Calculated properties

[TM] tin lead silicide (Sn₂Pb₃Si₃) (#38), (001) plane strained biaxially by -0.75% (remark: doubtful: the k-mesh, or the interpolation on it, may be too coarse): electronic DOS in a window of about ±0.2 eV centered on the Fermi energy = 0.140 states/eV per atom
[MS0] Cd₂Mg₄S₅Se (#156), [11-20], [0001] shear strain component = +1.5%: electron band mass = 0.29 m_e